Computed values

the gas-phase dissociative electron attachment e⁻ + SiBrI3 → SiI3 + Br⁻
functional: CCSD(T)//ωB97X-D3(BJ)
remark: not checked against measurements
thermochemical threshold energy at 0 K: 0.27 eV

the gas-phase dissociative electron attachment e⁻ + IrCp(CO)(N2) → Ir(CO)(N2) + Cp⁻
functional: r2SCAN-D4//ωB97X-D3(BJ)
remark: not checked against measurements
thermochemical threshold energy at 0 K: 1.75 eV

gas-phase ion-pair formation e⁻ + ZnMe(OSiMe3) → Zn(OSiMe3)⁺ (rearranged) + CH3⁻ + e⁻
functional: r2SCAN-D4//ωB97X-D3(BJ)
remark: not checked against measurements
thermochemical threshold energy at 0 K: 9.33 eV

gas-phase dissociative electron attachment e⁻ + MoCp2Br → MoCp2⁻ + Br
functional: PBE0-D3(BJ)//ωB97X-D3(BJ)
remark: not checked against measurements
thermochemical threshold energy at 0 K: 2.45 eV

gas-phase dissociative electron attachment e⁻ + ZrCpMe → ZrMe + Cp⁻
functional: CCSD(T)//ωB97X-D3(BJ)
remark: not checked against measurements; a ground state's spin is unsure; spin-contaminated
thermochemical threshold energy at 0 K: 2.80 eV

reaction CoF(CO)₃(g) + e⁻ → Co(CO)₃(g) + F⁻(g)
functional: ωB97M-V//ωB97X-D3(BJ)
remark: not checked against measurements; a ground state's spin is unsure
thermochemical threshold energy at 0 K: 1.01 eV

gas-phase dissociative electron attachment e⁻ + Mo(CO)5(PMe3) → Mo(CO)5⁻ + PMe3
functional: PBE0-D3(BJ)//ωB97X-D3(BJ)
remark: not checked against measurements
thermochemical threshold energy at 0 K: 0.07 eV

the gas-phase dissociative ionization e⁻ + GaMe2(dmp) → GaMe(dmp) + CH3⁺ + 2 e⁻, dmp: 3-dimethylaminopropyl
functional: B2GP-PLYP-D3(BJ)//ωB97X-D3(BJ)
remark: not checked against measurements
thermochemical threshold energy at 0 K: 13.06 eV

dissociative electron ionisation of an isolated WOS molecule into WS⁺, atomic oxygen and 2 outgoing electrons
functional: ωB97M-V//ωB97X-D3(BJ)
remark: not checked against measurements; a ground state's spin is unsure; spin-contaminated
thermochemical threshold energy at 0 K: 14.48 eV

gas-phase dissociative ionization e⁻ + Mo(O)EtCl → MoEtCl⁺ + O + 2 e⁻
functional: PBE0-D3(BJ)//ωB97X-D3(BJ)
remark: not checked against measurements; a ground state's spin is unsure
thermochemical threshold energy at 0 K: 13.63 eV

the gas-phase ion-pair formation e⁻ + Ti(CF3)Cl3 → TiCl3⁻ + CF3⁺ + e⁻
functional: PBE0-D3(BJ)//ωB97X-D3(BJ)
remark: not checked against measurements
thermochemical threshold energy at 0 K: 8.90 eV

gas-phase ion-pair formation e⁻ + Ir(thd)(CO)2 → Ir(thd)(CO)⁻ + CO⁺ + e⁻, thd: 2,2,6,6-tetramethyl-3,5-heptanedionato
functional: ωB97M-V//ωB97X-D3(BJ)
remark: not checked against measurements
thermochemical threshold energy at 0 K: 15.41 eV

gas-phase ion-pair formation e⁻ + InMe2(OAc) → InMe2⁺ + OAc⁻ + e⁻
functional: r2SCAN-D4//ωB97X-D3(BJ)
remark: not checked against measurements
thermochemical threshold energy at 0 K: 7.26 eV

F⁻ + TiH₂F⁺ (rearranged) ion-pair channel of gas-phase TiH₂F₂ under electron impact
functional: CCSD(T)//ωB97X-D3(BJ)
remark: not checked against measurements
thermochemical threshold energy at 0 K: 10.54 eV

the gas-phase dissociative electron attachment e⁻ + CBr2I → CBrI + Br⁻
functional: B2GP-PLYP-D3(BJ)//ωB97X-D3(BJ)
remark: not checked against measurements
thermochemical threshold energy at 0 K: -0.78 eV

gas-phase dissociative electron attachment e⁻ + LaCl2(SMe) → LaCl2⁻ + SMe
functional: CCSD(T)//ωB97X-D3(BJ)
remark: not checked against measurements
thermochemical threshold energy at 0 K: 2.28 eV

gas-phase dissociative ionization e⁻ + CuCp(PMe3) → CuCp⁺ + PMe3 + 2 e⁻
functional: PBE0-D3(BJ)//ωB97X-D3(BJ)
remark: not checked against measurements
thermochemical threshold energy at 0 K: 9.74 eV

gas-phase dissociative electron attachment e⁻ + Si(allyl)Me3 → Si(allyl)Me2 + CH3⁻
functional: CCSD(T)//ωB97X-D3(BJ)
remark: not checked against measurements
thermochemical threshold energy at 0 K: 3.84 eV

gas-phase dissociative electron attachment e⁻ + ZnCl2(OMe2) → ZnCl2⁻ + Me2O
functional: PBE0-D3(BJ)//ωB97X-D3(BJ)
remark: not checked against measurements
thermochemical threshold energy at 0 K: -0.45 eV

gas-phase dissociative ionization e⁻ + SiHEt3 → SiEt3 + H⁺ + 2 e⁻
functional: B2GP-PLYP-D3(BJ)//ωB97X-D3(BJ)
remark: not checked against measurements
thermochemical threshold energy at 0 K: 17.48 eV

reaction GaHBr(g) + e⁻ → GaBr(g) + H⁻(g)
functional: r2SCAN-D4//ωB97X-D3(BJ)
remark: not checked against measurements
thermochemical threshold energy at 0 K: 0.47 eV

gas-phase dissociative electron attachment e⁻ + AlMe2(OCH2CF3) → AlMe(OCH2CF3)⁻ + CH3
functional: B2GP-PLYP-D3(BJ)//ωB97X-D3(BJ)
remark: not checked against measurements
thermochemical threshold energy at 0 K: 2.10 eV

gas-phase dissociative electron attachment e⁻ + SnH2(OMe) → SnH2 + OCH3⁻
functional: r2SCAN-D4//ωB97X-D3(BJ)
remark: not checked against measurements
thermochemical threshold energy at 0 K: 0.81 eV

gas-phase dissociative ionization e⁻ + Mo(MeCp)(CO)2 → Mo(CO)2⁺ + MeCp + 2 e⁻
functional: B2GP-PLYP-D3(BJ)//ωB97X-D3(BJ)
remark: not checked against measurements
thermochemical threshold energy at 0 K: 11.74 eV